Computed values

| crystal | space group | system | theory | result |
|---|---|---|---|---|
| GeSn | Cm | neutral Li_{i} center, 36-atom supercell | HSE06 | N(E) within ~0.4 eV of EF 0.122 states/eV per atom |
| AsCoNi | F-43m | - | PET-OMat-S (machine-learned potential) | bulk modulus B0 163 GPa |
| Co5CuTi2 | I4/mmm | - | MACE-MPA-0 (machine-learned potential) | V/N 11.8 A^3/atom |
| Al2B5N7 | Cm | neutral Va_{B} center (site 1 of 3), 42-atom supercell | rVV10 | total magnetic moment per cell 1 μB; maximum spin magnetic moment on a single atom 0.417 μB |